When Ca<sub>2</sub>Pt<sub>3</sub>InGa<sub>4</sub> (space group P-4m2) is calculated with r²SCAN, the number of electrons in occupied 4s states per Ga atom is 1.2, the barycentre of the filled part of the Ga 4s band referenced to the Fermi energy is -6.77 eV, the number of electrons in occupied 4p states per Ga atom is 2.4 and the barycentre of the filled part of the Ga 4p band referenced to the Fermi energy is -3.35 eV. When LiTl<sub>4</sub>Np<sub>3</sub>Te<sub>8</sub> (space group R-3m) is calculated with r²SCAN+rVV10, the number of electrons in occupied 5s states per Te atom is 1.7, the barycentre of the filled part of the Te 5s band referenced to the Fermi energy is -10.40 eV, the number of electrons in occupied 5p states per Te atom is 4.4 and the barycentre of the filled part of the Te 5p band referenced to the Fermi energy is -1.89 eV. We ran r²SCAN on PtCuAl (space group C2/m) and found that its number of electrons in occupied 5d states per Pt atom is 9.1, its barycentre of the filled part of the Pt 5d band referenced to the Fermi energy is -4.22 eV, its number of electrons in occupied 3d states per Cu atom is 9.7, its barycentre of the filled part of the Cu 3d band referenced to the Fermi energy is -3.31 eV, its number of electrons in occupied 3p states per Al atom is 2.4 and its barycentre of the filled part of the Al 3p band referenced to the Fermi energy is -4.72 eV. When La4RhTe2Se (space group P2/m) is calculated with r²SCAN+rVV10, the number of electrons in occupied 5s states per Te atom is 1.6, the barycentre of the filled part of the Te 5s band referenced to the Fermi energy is -11.79 eV, the number of electrons in occupied 5p states per Te atom is 4.4, the barycentre of the filled part of the Te 5p band referenced to the Fermi energy is -3.51 eV, the number of electrons in occupied 4p states per Se atom is 4.5 and the barycentre of the filled part of the Se 4p band referenced to the Fermi energy is -4.23 eV. When LiInSi2O6 (space group C2/c) is calculated with r²SCAN, the number of electrons in occupied 2p states per O atom is 5.1 and the oxygen 2p band centre (filled states only, valence band top at zero) is -2.32 eV. We ran r²SCAN+rVV10 on AgScSnTe<sub>3</sub> (space group Cmcm) and found that its number of electrons in occupied 4d states per Ag atom is 9.8, its silver 4d band centre (filled states only, valence band top at zero) is -4.80 eV, its number of electrons in occupied 3d states per Sc atom is 1.7, its scandium 3d band centre (filled states only, valence band top at zero) is -2.33 eV, its number of electrons in occupied 5s states per Sn atom is 1.9 and its tin 5s band centre (filled states only, valence band top at zero) is -6.43 eV. We ran r²SCAN on Co<sub>7</sub>Rh (space group P-6m2) and found that its number of electrons in occupied 3d states per Co atom is 7.7, its barycentre of the filled part of the Co 3d band referenced to the Fermi energy is -2.67 eV, its number of electrons in occupied 4d states per Rh atom is 8.4 and its barycentre of the filled part of the Rh 4d band referenced to the Fermi energy is -3.28 eV. When SrAgIn<sub>3</sub> (space group Cmcm) is calculated with r²SCAN, the number of electrons in occupied 4d states per Ag atom is 9.8, the barycentre of the filled part of the Ag 4d band referenced to the Fermi energy is -5.17 eV, the number of electrons in occupied 5s states per In atom is 1.2, the barycentre of the filled part of the In 5s band referenced to the Fermi energy is -5.50 eV, the number of electrons in occupied 5p states per In atom is 2.4 and the barycentre of the filled part of the In 5p band referenced to the Fermi energy is -2.67 eV. We ran r²SCAN on Rb2TiTeO6 (space group R3) and found that its number of electrons in occupied 4p states per Rb atom is 6.0, its rubidium 4p band centre (filled states only, valence band top at zero) is -8.69 eV, its number of electrons in occupied 3d states per Ti atom is 1.9, its titanium 3d band centre (filled states only, valence band top at zero) is -2.41 eV, its number of electrons in occupied 5s states per Te atom is 0.7 and its tellurium 5s band centre (filled states only, valence band top at zero) is -8.59 eV. We ran r²SCAN on YCuGe<sub>2</sub> (space group P2<sub>1</sub>/m) and found that its number of electrons in occupied 4p states per Ge atom is 3.0 and its barycentre of the filled part of the Ge 4p band referenced to the Fermi energy is -3.92 eV. When Y<sub>3</sub>SbSe<sub>6</sub> (space group Cmc2<sub>1</sub>) is calculated with r²SCAN+rVV10, the number of electrons in occupied 4d states per Y atom is 1.8, the number of electrons in occupied 5s states per Sb atom is 1.9, the antimony 5s band centre (filled states only, valence band top at zero) is -8.49 eV, the number of electrons in occupied 5p states per Sb atom is 2.4, the number of electrons in occupied 4p states per Se atom is 4.7 and the selenium 4p band centre (filled states only, valence band top at zero) is -2.47 eV. We ran r²SCAN on MoPd<sub>3</sub> (space group R-3m) and found that its number of electrons in occupied 4d states per Mo atom is 5.1, its barycentre of the filled part of the Mo 4d band referenced to the Fermi energy is -2.81 eV, its number of electrons in occupied 4d states per Pd atom is 9.3 and its barycentre of the filled part of the Pd 4d band referenced to the Fermi energy is -2.98 eV. When HfFeCoSi<sub>2</sub> (space group I-4m2) is calculated with r²SCAN, the number of electrons in occupied 3p states per Si atom is 3.0 and the barycentre of the filled part of the Si 3p band referenced to the Fermi energy is -4.19 eV. We ran r²SCAN on SrP<sub>7</sub> (space group P2<sub>1</sub>/c) and found that its number of electrons in occupied 3p states per P atom is 3.5 and its phosphorus 3p band centre (filled states only, valence band top at zero) is -3.86 eV. When CaGd2B10O19 (space group C2) is calculated with r²SCAN, the number of electrons in occupied 2p states per O atom is 4.9 and the oxygen 2p band centre (filled states only, valence band top at zero) is -3.09 eV. We ran r²SCAN+rVV10 on (NH<sub>4</sub>)<sub>2</sub>PuCl<sub>6</sub> (space group Fm-3m) and found that its number of electrons in occupied 2p states per N atom is 4.2, its nitrogen 2p band centre (filled states only, valence band top at zero) is -8.81 eV, its number of electrons in occupied 1s states per H atom is 0.4, its hydrogen 1s band centre (filled states only, valence band top at zero) is -8.81 eV, its number of electrons in occupied 6d states per Pu atom is 1.6 and its plutonium 6d band centre (filled states only, valence band top at zero) is -3.03 eV.